DFT results

formula, symmetry, theory, result
CoNiZn2, "P4/mmm, No. 123", DFT (r2SCAN), ⟨V_Bader⟩(Co) 12.3 Å3; ⟨V_Bader⟩(Ni) 12.0 Å3; ⟨V_Bader⟩(Zn) 11.6 Å3
RuPdZnSn, "Pmmm, No. 47", hybrid DFT (HSE06), calculated band gap Eg 0.0 eV
HfZr2Fe3, "P4/mmm, No. 123", DFT (r2SCAN), plasma energy 3.61 eV; root-mean-square Fermi velocity 4.55 ×10⁵ m/s; product of electrical resistivity ρ and carrier mean free path λ 18.4 ×10⁻¹⁶ Ω m²; minimum plasma frequency 2.81 eV; highest plasma frequency ωp in any direction 3.95 eV; ρ0λ along the best axis 15.4 ×10⁻¹⁶ Ω m²
Sr2CaSe3, "Immm, No. 71", r2SCAN+rVV10, valence-band separation Ev1 − Ev2 0.00 eV